Simulation summary

According to the Boltzmann equation for a metal (on r2SCAN's electron-phonon coupling, with PBEsol's spin-orbit correction), orthorhombic LuYPd4Ag4 (Amm2, No. 38) (spin-orbit: if heavy) has a ρ_ph(300 K) from r2SCAN with any SOC correction of 7.64 micro-ohm cm, a smallest principal value of the phonon-limited resistivity tensor at 300 K of 5.10 micro-ohm cm, a resistivity anisotropy ρ_max/ρ_min of 2.54, an electron λ_mfp (300 K, r2SCAN, any SOC correction applied) of 42.6 nm, an electron Drude lifetime τ_D at T = 300 K from r2SCAN, with spin–orbit correction if any of 49.1 fs and a r2SCAN resistivity of a square wire of width 8 nm at 300 K, including any spin-orbit correction of 17.3 micro-ohm cm.
According to phonons alone in r2SCAN, at 300 K, ScZr2B2N2 (R-3m) (spin-orbit: if heavy) has a ρ_ph(300 K) from r2SCAN with any SOC correction of 19.84 micro-ohm cm and an electron λ_mfp (300 K, r2SCAN, any SOC correction applied) of 13.9 nm.
According to phonons alone in r2SCAN, at 300 K, trigonal CoNi2Si6 (P-3m1, No. 164) (spin-orbit: if heavy) has a ρ_ph(300 K) from r2SCAN with any SOC correction of 6.44 micro-ohm cm and an electron mean free path at 300 K of 31.8 nm.
According to phonons alone in r2SCAN, at 300 K, tetragonal Rh4Zn2Ga3 (I4/mmm, No. 139) (spin-orbit: if heavy) has a ρ_ph(300 K) from r2SCAN with any SOC correction of 9.42 micro-ohm cm and an electron λ_mfp (300 K, r2SCAN, any SOC correction applied) of 27.4 nm.
According to phonons alone in r2SCAN, at 300 K, SrCoSiH (P4/nmm) (spin-orbit: if heavy) has a ρ_ph(300 K) from r2SCAN with any SOC correction of 28.76 micro-ohm cm and an electron λ_mfp (300 K, r2SCAN, any SOC correction applied) of 11.6 nm.
According to the Boltzmann equation for a metal (on r2SCAN's electron-phonon coupling, with PBEsol's spin-orbit correction), tetragonal YSbSe (P4/nmm, No. 129) (spin-orbit: if heavy) has a ρ_ph(300 K) from r2SCAN with any SOC correction of 20.39 micro-ohm cm, an electrical resistivity due to phonon scattering at 300 K in the direction of highest conductivity (r²SCAN plus any spin-orbit coupling correction) of 13.64 micro-ohm cm, a ratio of worst-direction to best-direction resistivity in r2SCAN, after any SOC correction of 141.90, an electron λ_mfp (300 K, r2SCAN, any SOC correction applied) of 16.8 nm, an electron Drude lifetime τ_D at T = 300 K from r2SCAN, with spin–orbit correction if any of 12.2 fs and a r2SCAN resistivity of a square wire of width 8 nm at 300 K, including any spin-orbit correction of 50.1 micro-ohm cm.
According to phonons alone in r2SCAN, at 300 K, monoclinic NiCuP4 (P2/m, No. 10) (spin-orbit: if heavy) has a ρ_ph(300 K) from r2SCAN with any SOC correction of 12.31 micro-ohm cm and an electron λ_mfp (300 K, r2SCAN, any SOC correction applied) of 13.1 nm.
According to phonons alone in r2SCAN, at 300 K, hexagonal Sc2Ti3B10 (P6/mmm, No. 191) (spin-orbit: if heavy) has a ρ_ph(300 K) from r2SCAN with any SOC correction of 9.43 micro-ohm cm and an electron λ_mfp (300 K, r2SCAN, any SOC correction applied) of 16.6 nm.